r²SCAN predicts that Na4CuMn5O10 in No. 2 has a volume of 10.6 Å³/atom.